DFT results

compound  symmetry  theory  volume [Å³/atom]
Mn$_3$Ni$_4$Ge$_4$  Immm, #71  r2SCAN  13.7